First-principles data

- spinel Sc2ZnO4: r2SCAN with HSE06 band edges p-type limit of EF − EV 1.86 eV, n-type doping limit below the CBM 1.09 eV
- monoclinic Zn2CdS3 (Cc, #9): r2SCAN with HSE06 band edges p-type limit of EF − EV -0.18 eV, n-type doping limit below the CBM -0.22 eV
- orthorhombic Al2Ca5P6 (Pbam, #55): r2SCAN with HSE06 band edges p-type limit of EF − EV -0.48 eV, n-type doping limit below the CBM -0.21 eV
- monoclinic BiSb3Te6 (Cm, #8): r2SCAN+rVV10 with HSE06 band edges p-type limit of EF − EV -0.45 eV, n-type doping limit below the CBM 0.12 eV
- SrCuScS3 (Cmcm): r2SCAN with HSE06 band edges p-type limit of EF − EV -0.39 eV, n-type doping limit below the CBM 0.42 eV
- Hf3GeO8 (I-42m): r2SCAN with HSE06 band edges p-type limit of EF − EV 1.56 eV, n-type doping limit below the CBM 2.05 eV
- tetragonal AlAg2BSe4 (I-4, #82): r2SCAN with HSE06 band edges p-type limit of EF − EV -0.28 eV, n-type doping limit below the CBM 1.37 eV
- tetragonal ZnBeSi2As4 (I-4, #82): r2SCAN with HSE06 band edges p-type limit of EF − EV -0.23 eV, n-type doping limit below the CBM 0.38 eV